DFT results

orthorhombic ZnAg3Ba4 (space group #25)
functional: r²SCAN
remark: metallic, and in good metals electrons carry most of the heat
K/G: 2.62
P-wave velocity V_P: 2.46 km s⁻¹
speed of sound (transverse waves): 1.24 km s⁻¹
average sound velocity: 1.39 km s⁻¹
T_D: 125 K
κ_L,min: 0.25 W/(m K)

monoclinic AmYb2SbO6 (space group #14)
functional: r²SCAN
formation energy per atom: -2.74 eV per atom

orthorhombic ZnCu3Sc4 (space group #47)
functional: r²SCAN
orbital-resolved DOS at E_F for Sc 3d (eV⁻¹ per Sc atom): 0.84
orbital-resolved DOS at E_F for Cu 3d (eV⁻¹ per Cu atom): 0.10
orbital-resolved DOS at E_F for Zn 3d (eV⁻¹ per Zn atom): 0.017

tetragonal MoRb2OF5 (space group #107)
functional: r²SCAN+U
mean combined spin moment of each Mo atom and the polarization it induces: 1 μ_B

RuAsTe (space group P21/c)
functional: r²SCAN
elastic modulus c44: 85.9 GPa
elastic modulus c55: 79.5 GPa
elastic modulus c66: 104 GPa
elastic modulus c15: 6.5 GPa
elastic modulus c25: -14.7 GPa
elastic modulus c35: -22.4 GPa

monoclinic Al13Fe4
functional: r²SCAN
bulk modulus: 127 GPa

monoclinic OsNa2Br6 (space group #14)
functional: r²SCAN+rVV10
distance between the nearest osmium and bromine atoms: 2.47 Å
distance between the nearest sodium and bromine atoms: 2.93 Å

tetragonal SnNi4La2As3 (space group #115)
functional: r²SCAN
CIE 1976 lightness: 73
a*: 0.00
b* value: 4
CIE 1976 a,b chroma: 4

monoclinic Sn2Ba2As2P (space group #12)
functional: r²SCAN+rVV10
formation energy per atom: -0.80 eV per atom

orthorhombic Al2Ga9Y3 (space group #71)
functional: r²SCAN
mean Y Bader volume: 16.5 Å^3
mean Ga Bader volume: 20.5 Å^3
mean Al Bader volume: 14.1 Å^3

monoclinic U2AgNa3Te6 (space group #12)
functional: r²SCAN+rVV10 shifted to the HSE06 gap
theoretical absorption edge offset above E_g: 0.05 eV
direct absorption onset at α = 10 μm⁻¹: 1.49 eV
589 nm absorption coefficient due to k-conserving transitions: 13 per μm
photovoltaic efficiency limit of a 0.5 μm film from direct optical transitions: 30.9 %

RbLiCoBr4 (space group P21/m)
functional: r²SCAN+U+rVV10 shifted to the HSE06 gap
n_∞: 1.74
ε_inf: 3.03
index of refraction at 589 nm: 1.77
long-wavelength birefringence: 0.033
birefringence at 589 nm: 0.036
Abbe value: 31

monoclinic Ni6CoTa2 (space group #12)
functional: r²SCAN
Fermi-level DOS including spin-orbit effects: 0.72 per eV per atom
spin-orbit-corrected cohesive energy E_coh: 5.40 eV per atom

Rb4YNp3O12 (space group Im-3m)
functional: r²SCAN
cell volume per atom: 15.9 Å³/atom

tetragonal Au3AgLa2Si4 (space group #115)
functional: r²SCAN
position of the reflectivity dip: 690 nm
reflectance at the dip: 48 %

hexagonal InYO3 (space group #194)
functional: r²SCAN
elastic modulus c11: 251 GPa
elastic modulus c12: 134 GPa
elastic modulus c13: 114 GPa
elastic modulus c33: 213 GPa
elastic modulus c44: 71.7 GPa